Compound	Case	Method	Remark	Result
intermediate in the aqueous cleavage of the Si-O bond of Si(OSi(OH)3)2(OH)-OSi(OH)3 (a cluster model of SiO2) by HF with H3O⁺	3 further explicit waters, etchant at 1 mol/L, its parts already together, associative path; at this point: adduct	ωB97M-V/SMD//B3LYP-D4	-	WBI of the Si–O bond to the leaving group 0.65; IAO charge on the central Si atom 1.92 e; IAO charge on the leaving O -1.02 e; Wiberg bond order of the new Si–F bond 0.43
aqueous Si(OH)2F-OH	before any attack on the bond shown by the dash	ωB97M-V/SMD//B3LYP-D4	-	WBI of the Si–O bond to the leaving group 0.77; IAO charge on the central Si atom 2.03 e; IAO charge on the leaving O -0.91 e; highest occupied orbital eigenvalue εH -11.903 eV; LUMO energy (may be a diffuse state) 0.567 eV
third transition state in the aqueous cleavage of the Si-O bond of Si(C3H7)(OH)2-OSiH3 (a cluster model of a low-k film or a silane's monolayer) by HF	3 further explicit waters, etchant at 1 mol/L, associative path; at this point: Si-O breaks	ωB97M-V/SMD//B3LYP-D4	-	WBI of the Si–O bond to the leaving group 0.18; IAO charge on the central Si atom 1.84 e; IAO charge on the leaving O -0.88 e
second transition state in the aqueous cleavage of the Si-O bond of Si(OH)2F-OSiH3 (a cluster model of SiO2) by acid hydrolysis with H3O⁺	1 further explicit water, etchant at 1 mol/L, associative path; at this point: Si-O breaks and H transfer	ωB97M-V/SMD//B3LYP-D4	a structure keeps a stray imaginary mode	WBI of the Si–O bond to the leaving group 0.24; IAO charge on the central Si atom 1.98 e; IAO charge on the leaving O -0.83 e
first transition state in the aqueous cleavage of the Si-O bond of Si(CH3)3-OSiH3 (a cluster model of a low-k organosilicate) by OH⁻	3 further explicit waters, etchant at 1 mol/L, associative path; at this point: Si-O forms	ωB97M-V/SMD//B3LYP-D4	-	WBI of the Si–O bond to the leaving group 0.58; IAO charge on the central Si atom 1.53 e; IAO charge on the leaving O -1.03 e; Si-O WBO (bond being formed) 0.18
intermediate in the aqueous cleavage of the Si-O bond of Si(OSiH3)2(SiH3)-OSiH3 (a cluster model of silicon's native oxide) by F⁻	3 further explicit waters, etchant at 1 mol/L, associative path; at this point: adduct	ωB97M-V/SMD//B3LYP-D4	-	WBI of the Si–O bond to the leaving group 0.68; IAO charge on the central Si atom 1.53 e; IAO charge on the leaving O -1.00 e; Wiberg bond order of the new Si–F bond 0.41
first saddle point on the reaction path for Si–O bond breaking by water with NH3 assistance in the water-solvated SiO2 model cluster Si(OH)3-OSi(OH)3	3 further explicit waters, etchant at 1 mol/L, associative path; at this point: Si-O forms and H transfer	ωB97M-V/SMD//B3LYP-D4	-	WBI of the Si–O bond to the leaving group 0.67; IAO charge on the central Si atom 1.89 e; IAO charge on the leaving O -1.02 e; Si-O WBO (bond being formed) 0.32
first transition state in the aqueous cleavage of the Si-O bond of Si(OH)2-O in the ring Si(OH)2O(Si(OH)2O) (a cluster model of strained SiO2) by H3PO4	3 further explicit waters, etchant at 1 mol/L, associative path; at this point: Si-O forms	ωB97M-V/SMD//B3LYP-D4	a structure keeps a stray imaginary mode	WBI of the Si–O bond to the leaving group 0.62; IAO charge on the central Si atom 1.94 e; IAO charge on the leaving O -1.02 e; Si-O WBO (bond being formed) 0.05
transition state in the aqueous cleavage of the Si-O bond of Si(CH3)3-OSi(CH3)3 by acid hydrolysis with H3O⁺	3 further explicit waters, etchant at 1 mol/L, direct path with no adduct; at this point: Si-O forms and Si-O breaks	ωB97M-V/SMD//B3LYP-D4	a structure keeps a stray imaginary mode	WBI of the Si–O bond to the leaving group 0.46; IAO charge on the central Si atom 1.51 e; IAO charge on the leaving O -0.81 e; Si-O WBO (bond being formed) 0.16
first intermediate in the aqueous cleavage of the Si-O bond of Si(OH)2-O in the ring Si(OH)2O(SiH2O)3 (a cluster model of SiO2) by water	3 further explicit waters, in pure water, associative path; at this point: adduct	ωB97M-V/SMD//B3LYP-D4	-	WBI of the Si–O bond to the leaving group 0.68; IAO charge on the central Si atom 1.89 e; IAO charge on the leaving O -1.01 e
second transition state in the aqueous cleavage of the Si-O bond of Si(OSiH3)2(SiH3)-OSiH3 (a cluster model of silicon's native oxide) by F⁻	3 further explicit waters, etchant at 1 mol/L, associative path; at this point: Si-O breaks	ωB97M-V/SMD//B3LYP-D4	-	WBI of the Si–O bond to the leaving group 0.14; IAO charge on the central Si atom 1.55 e; IAO charge on the leaving O -1.03 e
third intermediate in the aqueous cleavage of the Si-O bond of SiF-O at a corner of the cage Si4O6, whose other corners bear H (a cluster model of SiO2) by acid hydrolysis with H3O⁺	3 further explicit waters, etchant at 1 mol/L, associative path; at this point: adduct	ωB97M-V/SMD//B3LYP-D4	-	WBI of the Si–O bond to the leaving group 0.39; IAO charge on the central Si atom 1.89 e; IAO charge on the leaving O -0.83 e
Si(OH)3–OSi(OH)F2 in aqueous solution	starting structure, before any attack on the bond at the dash	ωB97M-V/SMD//B3LYP-D4	-	WBI of the Si–O bond to the leaving group 0.66; IAO charge on the central Si atom 1.98 e; IAO charge on the leaving O -1.03 e; highest occupied orbital eigenvalue εH -11.676 eV; LUMO energy (may be a diffuse state) 0.455 eV
third intermediate in the aqueous cleavage of the Si-O bond of SiF3-OSi(NH2)3 (a cluster model of silicon oxynitride) by OH⁻	3 further explicit waters, etchant at 1 mol/L, associative path; at this point: adduct	ωB97M-V/SMD//B3LYP-D4	-	WBI of the Si–O bond to the leaving group 0.57; IAO charge on the central Si atom 1.93 e; IAO charge on the leaving O -1.04 e
fourth transition state in the aqueous cleavage of the Si-O bond of Si(OH)2(O⁻)-OSiH3 (a cluster model of SiO2 in an alkali) by water (helped by H3PO4)	3 further explicit waters, etchant at 1 mol/L, associative path; at this point: Si-O breaks	ωB97M-V/SMD//B3LYP-D4	-	WBI of the Si–O bond to the leaving group 0.21; IAO charge on the central Si atom 1.90 e; IAO charge on the leaving O -0.87 e
the second transition state in the aqueous cleavage of the Si-O bond of Si(OSi(OH)3)(OH)2-OSi(OH)3 (a cluster model of SiO2) by OH⁻	3 further explicit waters, etchant at 1 mol/L, associative path; at this point: Si-O breaks	ωB97M-V/SMD//B3LYP-D4	-	WBI of the Si–O bond to the leaving group 0.24; IAO charge on the central Si atom 1.89 e; IAO charge on the leaving O -1.05 e
intermediate in the aqueous cleavage of the Si-O bond of Si(OPO(OH)2)(OSiH3)2-OSiH3 (a cluster model of SiO2) by OH⁻	3 further explicit waters, etchant at 1 mol/L, associative path; at this point: adduct	ωB97M-V/SMD//B3LYP-D4	-	WBI of the Si–O bond to the leaving group 0.68; IAO charge on the central Si atom 1.86 e; IAO charge on the leaving O -1.01 e
second transition state in the aqueous cleavage of the Si-O bond of Si(OH)3-OSiH3 (a cluster model of SiO2) by NH2OH (by its O)	3 further explicit waters, etchant at 1 mol/L, associative path; at this point: H transfer	ωB97M-V/SMD//B3LYP-D4	-	WBI of the Si–O bond to the leaving group 0.42; IAO charge on the central Si atom 1.87 e; IAO charge on the leaving O -0.89 e
the intermediate in the aqueous cleavage of the Si-O bond of SiF3-OSi(OH)F2 (a cluster model of SiO2) by acid hydrolysis with H3O⁺	3 further explicit waters, etchant at 1 mol/L, associative path; at this point: adduct	ωB97M-V/SMD//B3LYP-D4	-	WBI of the Si–O bond to the leaving group 0.65; IAO charge on the central Si atom 2.07 e; IAO charge on the leaving O -1.03 e
first intermediate in the aqueous cleavage of the Si-O bond of SiF3-OPO(OH)2 (a cluster model of phosphosilicate glass) by HF with H3O⁺	3 further explicit waters, etchant at 1 mol/L, its parts already together, associative path; at this point: adduct	ωB97M-V/SMD//B3LYP-D4	-	WBI of the Si–O bond to the leaving group 0.62; IAO charge on the central Si atom 2.07 e; IAO charge on the leaving O -0.97 e
transition state 1 in the aqueous-phase Si–O scission of the SiO2 model cluster Si(OH)2F-OSiH3 by HF	no further explicit waters, etchant at 1 mol/L, associative path; at this point: Si-F forms and H transfer	ωB97M-V/SMD//B3LYP-D4	-	WBI of the Si–O bond to the leaving group 0.77; IAO charge on the central Si atom 2.02 e; IAO charge on the leaving O -1.01 e; Si-F WBO (bond being formed) 0.19
fifth intermediate in the aqueous cleavage of the Si-O bond of SiF3-OGe(OH)3 (a cluster model of SiGe's oxide) by water (helped by H3PO4)	3 further explicit waters, etchant at 1 mol/L, associative path; at this point: adduct	ωB97M-V/SMD//B3LYP-D4	-	WBI of the Si–O bond to the leaving group 0.45; IAO charge on the central Si atom 2.04 e; IAO charge on the leaving O -0.82 e
second transition state in the aqueous cleavage of the Si-O bond of SiF3-OH by H3PO4	3 further explicit waters, etchant at 1 mol/L, associative path; at this point: Si-O forms	ωB97M-V/SMD//B3LYP-D4	-	WBI of the Si–O bond to the leaving group 0.64; IAO charge on the central Si atom 2.01 e; IAO charge on the leaving O -0.84 e; Si-O WBO (bond being formed) 0.06
the third transition state in the aqueous cleavage of the Si-O bond of Si(OSiH3)F2-OSiH3 (a cluster model of SiO2) by HO2⁻ (keeping its O-O bond)	3 further explicit waters, etchant at 1 mol/L, associative path; at this point: 3 H transfers	ωB97M-V/SMD//B3LYP-D4	-	WBI of the Si–O bond to the leaving group 0.48; IAO charge on the central Si atom 1.86 e; IAO charge on the leaving O -0.98 e